Crystal, Case, Method, Remark, Result
"indium zinc oxide (amorphous, 1 In per 5 Zn)", "O atom (bonded to 2 In and 2 Zn at 2.03 to 2.17 Å), non-defective cell, melt-quench realization 4", HSE06 on r2SCAN geometries, such values missed their lab check; a learned potential made the glass, oxygen-17 quadrupolar coupling C_Q 2.76 MHz
non-crystalline In–Ga–Zn oxide with [In]:[Ga]:[Zn] = 1:2:1, "O atom (bonded to 2 Ga and 1 Zn; 2.76 Å from the defect) at interstitial H (charge -1; as a hydroxyl; nearest metals Zn at 2.5 Å, Ga at 2.5 Å, Ga at 2.6 Å, Zn at 2.9 Å and Ga at 3.1 Å)", LAK on r2SCAN geometries, "such values missed their lab check; a learned potential made the glass; it may ionize in a larger cell; metals trap two of the electrons, and in HSE06 such forms are almost never as stable as charge +1; includes a lasting rearrangement of the glass", oxygen-17 quadrupolar coupling C_Q 4.90 MHz
"gallium zinc oxide (amorphous, 1 Ga per 1 Zn)", "O atom (bonded to 2 Ga and 1 Zn at 1.83 to 1.98 Å), non-defective cell, melt-quench realization 5", r2SCAN, such values missed their lab check; a learned potential made the glass, oxygen-17 quadrupolar coupling C_Q 5.32 MHz; electric field gradient asymmetry parameter 0.42
amorphous In-Ga-Zn oxide (In:Ga:Zn = 3:2:1), "O atom (bonded to 2 In and 2 Zn at 1.98 to 2.21 Å), defect-free, quenched sample 6", HSE06 on r2SCAN geometries, such values missed their lab check; a learned potential made the glass, oxygen-17 quadrupolar coupling C_Q -2.03 MHz